* MgCd2Zn2S5 in Imm2, orthorhombic, +0.5% (001) biaxial strain: HSEsol calculated minimum direct energy gap 2.719 eV, strain energy per atom 0.234 meV/atom, ⟨σ∥⟩ (tension positive) 0.337 GPa
* K4InI3Br2 in C2/m, monoclinic, under uniaxial strain of +2% in the [010] direction: DD-r2SCANH calculated minimum direct energy gap 4.696 eV
* Li2GeMoN4 in I-4, tetragonal, -1% (001) biaxial strain: DFT-PBEsol calculated minimum direct energy gap 1.698 eV
* magnesium metatitanate in Cmcm, orthorhombic: DFT (LDA) calculated minimum direct energy gap 2.164 eV [measured: MgTiO3 (R-3): band gap = 3.7 eV (298 K)]